Computed values

HSE06 with spin–orbit coupling predicts that holes in SrTi2O5 (space group Cmcm) has a 300 K Seebeck coefficient when doped to 1e+18 carriers per cubic centimeter of 632 μV K⁻¹, a 300 K Seebeck coefficient when doped to 1e+19 carriers per cubic centimeter of 433 μV K⁻¹, a 300 K Seebeck coefficient when doped to 1e+20 carriers per cubic centimeter of 236 μV K⁻¹ and a 300 K Seebeck coefficient when doped to 1e+21 carriers per cubic centimeter of 63 μV K⁻¹.

r²SCAN with spin–orbit coupling gives conduction-band electrons in tetragonal lithium barium zirconium fluoride LiBaZr2F11 (space group I4/m) (remark: The electrons are so heavy that they may hop rather than move in bands, which the calculation assumes) a 300 K Seebeck coefficient when doped to 1e+18 carriers per cubic centimeter of -800 μV K⁻¹, a 300 K Seebeck coefficient when doped to 1e+19 carriers per cubic centimeter of -602 μV K⁻¹, a 300 K Seebeck coefficient when doped to 1e+20 carriers per cubic centimeter of -402 μV K⁻¹ and a 300 K Seebeck coefficient when doped to 1e+21 carriers per cubic centimeter of -196 μV K⁻¹.